Simulation summary

When one Si atom on free-standing monolayer h-BN with a single B vacancy whose 3 rim atoms are replaced by O is calculated with transition-state theory on r2SCAN+rVV10 (remark: not checked against measurements; bonds of the sheet break open; the atom probably desorbs more easily than it passes; rough, by a factor of ten or more; no tunnelling), the log10 of the hopping rate in 1/s over the barrier through the sheet, from the landing position at 25 °C is -23.3, the log10 of the pre-exponential factor in s⁻¹ for permeation through the sheet starting where the guest lands, 25 °C is 12.4, the log10 of the hopping rate in 1/s over the barrier through the sheet, from the landing position at 400 °C is -3.4 and the log10 of the pre-exponential factor in s⁻¹ for permeation through the sheet starting where the guest lands, 400 °C is 12.4.
When a niobium dopant on an aluminum site in sapphire (aluminum(III) oxide) (charge +1, spin 1/2, about C1 symmetry, nucleus: Nb with 6 O at 1.90 to 2.09 Å, part of the defect and with the most spin) is calculated with DD-PBE0 on HSE06 geometries, the net unpaired spin inside the atomic Voronoi polyhedron is 0.772 electrons.